Formula & System & Theory & Remark & Result \\
\hline
bare Si(100), with buckled dimers (p(2×2)) versus methylated amorphous SiO2 (a model of SiOCH), with 2.8 Si-CH3 and 1.4 OH per nm² & initial uptake of SiHCl3 with no inhibitor, P_prec = 10 Pa & transition-state theory on rev-vdW-DF2//r2SCAN+rVV10 (no better than guessing on published processes) & this method missed its lab check on sticking probabilities; first steps on ideal surfaces, not a film's selectivity; one patch of a glass that a learned potential made; the slab may have a lower form; this approach missed its lab check on selectivity; uptake on SiOCH may be too high & log10 of the uptake rate on bare Si over that on SiOCH (400 °C) 5.5; log10 of the uptake rate on bare Si over that on SiOCH (500 °C) 4.9; log10 of the uptake rate on bare Si over that on SiOCH (600 °C) 3.8 \\
bare Cu2O(111) surface & ordered monolayer of the phosphonic acid C18H39O3P (R-PO(OH)2 → RPO3H* + H*, R = octadecyl, H* on a surface anion), grafting density 3.23 molecules/nm², 1 per simulation cell & rev-vdW-DF2 & a non-stoichiometric surface may be more stable; includes a rearrangement of the surface & number of gauche bonds in the tails 0 per cell; mean number of bonds to the surface 1 per molecule; bond length from the molecule's O to the surface's Cu 1.85 Å \\
clean, 2×1-reconstructed (001) face of silicon & band of the rock of SiH2 bonded to two Ge (one mode per cell) at the reacting site after the step SiH2(g) → SiH2* (at the two atoms of one dimer (bare Ge and bare Ge)), 2.4 nm² supercell & r2SCAN+rVV10 & not checked against measurements; this method's intensities are noisy on Si and Ge, and weak ones by twofold or more; the product may have lower forms & infrared intensity (per cell, field normal to the surface) 0.1 km/mol \\
Co_Al at the Al3Sc(111)/α-quartz SiO2(0001) coincidence interface with O-terminated SiO2 & solute replacing Al, d = 1.3 Å from the interface plane, solute density 1/0.87 nm⁻², coincidence cell 3:4, twist 30°, ε(SiO2) = 1.7%, 1.7% & r2SCAN meta-GGA & not checked against measurements; an idealized interface, with no sites tried inside the SiO2; the partner has distorted; a lower structure may exist & segregation energy from a substitutional site in bulk Al3Sc (negative if bound) -0.09 eV \\